Calculated properties

## In4AlPSb4 (Imm2, No. 44)
DFT (PBEsol) results
density of states within about 0.2 eV of the Fermi level: 0.016 states/eV per atom

## SiMnSe4 (C2/m), -0.5% biaxial strain in the (100) plane
hybrid DFT (HSE06) results
density of states within about 0.2 eV of the Fermi level: 0.101 states/eV per atom
spin polarisation near the Fermi level: 74.03 %
largest spin moment on one atom: 3.698 μB

## In2Pd6B (Fm-3m, No. 225)
DFT (PBEsol) results
density of states within about 0.2 eV of the Fermi level: 0.387 states/eV per atom
shear modulus (Hill average): 38.86 GPa
Young's modulus (Hill average): 108.5 GPa
elastic constant C11: 222.3 GPa
elastic constant C12: 151.2 GPa
elastic constant C44: 41.22 GPa

## U2NBiTe2 (P-4m2, No. 115)
rVV10 results
density of states within about 0.2 eV of the Fermi level: 1.623 states/eV per atom
spin polarisation near the Fermi level: 83.10 %
largest spin moment on one atom: 2.349 μB

## TiMo2 (Fd-3m, No. 227)
DFT (PBEsol) results
density of states within about 0.2 eV of the Fermi level: 0.575 states/eV per atom
shear modulus (Hill average): 67.34 GPa
Young's modulus (Hill average): 182.3 GPa
elastic constant C11: 280.5 GPa
elastic constant C12: 171.6 GPa
elastic constant C44: 77.60 GPa

## Cr3C2 (P4/mbm), +1% biaxial strain in the (110) plane
rSCAN results
density of states within about 0.2 eV of the Fermi level: 0.897 states/eV per atom

## 3R-TaS2, -1% uniaxial strain along [1-100]
rev-vdW-DF2 results
density of states within about 0.2 eV of the Fermi level: 0.771 states/eV per atom
mean Fermi velocity: 2.633 10⁵ m/s
energy relative to the unstrained cell: 1.115 meV/atom
uniaxial stress, positive in tension: -1.758 GPa

## TaPd7 (I4/mmm)
PBEsol+SOC results
density of states within about 0.2 eV of the Fermi level: 0.489 states/eV per atom

## NdAgIn3 (I4mm, No. 107)
PBEsol+U results
density of states within about 0.2 eV of the Fermi level: 0.513 states/eV per atom
spin polarisation near the Fermi level: 49.35 %
largest spin moment on one atom: 3.085 μB

## Hf2NbMn3 (R-3m, No. 166)
optPBE-vdW results
density of states within about 0.2 eV of the Fermi level: 0.909 states/eV per atom
spin polarisation near the Fermi level: 24.73 %
largest spin moment on one atom: 1.142 μB

## MgPd3 (P63/mmc, No. 194)
DFT (r2SCAN) results
density of states within about 0.2 eV of the Fermi level: 0.951 states/eV per atom
shear modulus (Hill average): 29.21 GPa
Young's modulus (Hill average): 81.98 GPa
elastic constant C11: 178.6 GPa
elastic constant C12: 141.7 GPa
elastic constant C13: 101.4 GPa

## CuPtNi2Al2 (Amm2), -1.6% uniaxial strain along [001]
DFT (r2SCAN) results
density of states within about 0.2 eV of the Fermi level: 0.405 states/eV per atom
energy relative to the unstrained cell: 1.237 meV/atom
uniaxial stress, positive in tension: -2.044 GPa

## Zr2VGe6 (C222, No. 21)
DFT (PBEsol) results
density of states within about 0.2 eV of the Fermi level: 0.373 states/eV per atom
shear modulus (Hill average): 94.76 GPa
Young's modulus (Hill average): 228.7 GPa
Poisson's ratio (Hill average): 0.207
longitudinal speed of sound in a polycrystal: 5.859 km/s
transverse speed of sound in a polycrystal: 3.562 km/s

## CrNi5Cu2 (I4/mmm, No. 139)
DFT (LDA) results
density of states within about 0.2 eV of the Fermi level: 1.161 states/eV per atom
spin polarisation near the Fermi level: 30.80 %
largest spin moment on one atom: 1.201 μB

## Sr2CdGeN (P21/m), -1% biaxial strain in the (001) plane
DFT (r2SCAN) results
density of states within about 0.2 eV of the Fermi level: 0.433 states/eV per atom
energy relative to the unstrained cell: 1.601 meV/atom
mean in-plane stress, positive in tension: -1.052 GPa

## HfNi2Al5 (I4/mmm, No. 139)
DFT (r2SCAN) results
density of states within about 0.2 eV of the Fermi level: 0.288 states/eV per atom